First-principles data

Ti3Sn [I4/mmm], V substituting for Ti (site 1 of 2), 1 in 27 | DFT-HSE06 (remark: doubtful: the cells may be in different spin or electronic states, so their differences needn't come from the stated change) | ΔE_sub: -2.00 eV